Ba2MnO6Zr (space group Fm-3m) by DFT-r2SCAN (remark: not the ground state) → average volume per atom 13.2 Å^3/atom
Mg2Rh3In (space group Cmmm) by DFT (LDA) (remark: doubtful: it includes the strain energy of another functional's geometry) → ΔH_f -0.49 eV/atom
Cu2In2Pb3 (space group P2/m) by DFT-PBEsol → average volume per atom 23.3 Å^3/atom
AgBi2O6Ru (space group R3) by r2SCAN+D3(BJ) → largest single-site spin moment (m_max) 1.643 Bohr magnetons
Fe6In2Sn3Pb (space group Imm2) by PBEsol+DMFT (remark: not the ground state) → largest persistent d-electron local moment in the paramagnet 1.784 Bohr magnetons, instantaneous d-shell moment (maximum over sites) 2.307 Bohr magnetons, quasiparticle mass enhancement 4.675
In3NPSb (space group Cm), neutral In vacancy (V_In) (site 5 of 6), 36-atom cell, from the pure elements by DFT-HSE06 (remark: doubtful: it includes the strain energy of another functional's geometry) → formation enthalpy 2.62 eV
AuCa2Pt (space group Amm2), neutral Pt on the Au site (Pt_Au), 24-atom cell, from the pure elements by PET-OMAD-S (machine-learned potential) → formation enthalpy -0.05 eV
HfTa3C4 (space group I4/mmm), neutral Hf vacancy, 32-atom cell by DFT-r2SCAN → near-Fermi-level density of states (DOS, window half-width ≈ 0.4 eV) 0.232 states/eV per atom
Sr3Nb2O7 (space group I4/mmm), neutral O vacancy (site 1 of 3), 24-atom cell, from the pure elements by BEEF-vdW (remark: doubtful: it includes the strain energy of another functional's geometry) → formation enthalpy 6.47 eV
(100)-oriented CaIn7Pd2 surface (space group I4/mmm), 9.2 Å film by DFT-r2SCAN → vacuum work function 4.08 eV
CrPd4, (001)-cut slab, about 8 Å thick, with Ta for the outermost Cr by DFT-r2SCAN → magnetic moment per atom 0.42 Bohr magnetons per atom
(100)-oriented PdRb2SSe surface (space group Imm2), 7.4 Å film by DFT-r2SCAN → valence band maximum below the vacuum level 2.84 eV
GePd2 (space group I4/mmm), neutral Pd vacancy (V_Pd), 24-atom cell by DFT-r2SCAN → mean outward displacement of first-shell atoms from the defect site -0.024 Å, largest displacement magnitude among host-lattice atoms 0.088 Å
OZr3, (10-10)-cut slab, about 8 Å thick by DFT-PBEsol → near-Fermi-level density of states (DOS, window half-width ≈ 0.2 eV) 0.790 states/eV per atom
(11-20)-oriented AlCrF6 surface (space group R-3), 9.9 Å film by DFT-HSE06 → surface formation energy 0.93 J m⁻²
MgSn3Zn4O8 (space group Pm), S substituting for O (site 8 of 8), 1 in 16 by r2SCAN+D3(BJ) → substitution energy E_sub 3.06 eV